Calculated properties

[r2SCAN] Cu3ZnAl2Si5AsP12 (space group I-4): mean atomic volume = 18.5 Å³ per atom
[r2SCAN] Ti4Sb3O2 (space group P4/mmm): mean atomic volume = 19.8 Å³ per atom
[r2SCAN] Be3TaN3 (space group P-6m2): mean atomic volume = 7.9 Å³ per atom
[r2SCAN] MoPd2 (space group C2/m): mean atomic volume = 15.0 Å³ per atom
[r2SCAN] ZrZnSb2 (space group Pmmn): mean atomic volume = 22.4 Å³ per atom
[r2SCAN] MgNi2 (space group P6_3/mmc): mean atomic volume = 12.8 Å³ per atom
[HSE06] Cr2B9P13 (space group R3m): mean atomic volume = 12.2 Å³ per atom
[r2SCAN] Na3FeCrV3O12 (space group Ia-3): mean atomic volume = 11.6 Å³ per atom